DFT results

1. ordered GaTe0.375Se0.625 in P3m1, No. 156: HSE06@PBE computed E_g^dir 1.077 eV
2. niobium molybdenum chromium nitride (NbMo2CrN2) in P4mm, No. 99: DFT-LDA net magnetic moment μ 0.3 μ_B/atom
3. beryllium zinc telluride (Be4ZnTe5) in I-4m2, No. 119: GFN1-xTB (tight binding) V/N 23 Å³/atom
4. PbMg2SeTe2 in P3m1, No. 156, at 2 GPa: hybrid DFT (HSE06) computed E_g^dir 1.562 eV